When wurtzite AlN with 33.3% Dy on the cation sublattice (zero stress, one Al32Dy16N48 special quasirandom structure (SQS)) is calculated with HSE06 on r2SCAN+rVV10 geometries (remark: this method missed its lab check; 4f levels left out), the calculated band gap (counting any defect levels) is 3.86 eV. We ran RPBE ΔSCF on r2SCAN+rVV10 geometries on a surface Ru atom (bonded to 6 Al and 4 Ru, and to Mg of the adsorbate; level with the adsorbate-free surface's top heavy atom; one of 2 alike) beside reacted MgCp2 (split into C5H5Mg (on Al and Ru) and C5H5 (on Ru)) on bare (110) face of RuAl (areal coverage of 1.00 per square nanometer) (remark: its lab check passed, but had no case like this; other products may be lower) and found that its core-level Ru 3d5/2 binding-energy shift (relative to the substrate's own line) is -0.15 eV. We ran B3LYP-D4/C-PCM on the intermediate in the aqueous cleavage of the Si-O bond of Si(CH3)3-OSi(OH)3 (a cluster model of a silylated oxide or low-k film) by H2O2 (keeping its O-O bond) (3 further explicit waters, etchant at 1 mol/L, associative path; at this point: adduct) and found that its Si-O distance (bond to the leaving group) is 1.889 Å. When lone sodium adatom on suspended monolayer 1H-MoS2 with one oxygen dopant replacing an S atom of the upper face is calculated with r2SCAN+rVV10 (remark: this method missed its lab check), the binding energy (at its deepest site, against the free atom, positive if bound) is 1.91 eV, the energy relative to the free atom (at the transition state for passing through) is 5.85 eV, the energy relative to bulk Na (at its deepest site) is -0.78 eV, the energy relative to bulk Na (at the transition state for passing through) is 6.98 eV, the energy relative to an adatom on the pristine sheet (at its deepest site) is -0.42 eV and the energy relative to an adatom on the pristine sheet (at the transition state for passing through) is 7.34 eV.